At the r²SCAN + T-matrix and Boltzmann transport level, a rhodium substitutional on carbon in 4H-SiC (P63mc, hexagonal) (1×10²⁰ cm⁻³ defects of charge +1 on quasi-cubic C sites of the 4H lattice, at 300 K within the RTA, ignoring scattering by free carriers) (remark: this method missed its lab check on dopants that give free carriers; the defect's scattering is probably a little low) shows a frequency below which phonons carry 50% of the heat of 3.3 THz and a mean free path below which phonons carry 50% of the heat of 240 nm.